First-principles data

| crystal | theory | distance to the closest Ir atom at the energetically most favorable site [Å] | zad − z_top(clean) at the lowest-energy site [Å] | Bader charge in the most favourable adsorption site [e] | absolute Hirshfeld spin moment of the adatom at its most stable site [μB] | ΔE(hcp − fcc) [eV] |
|---|---|---|---|---|---|---|
| a single Mo adatom on Ir(111) under 1.5% of biaxial compression | r2SCAN+rVV10 | 2.35 | 1.81 | 0.83 | 0.00 | -0.173 |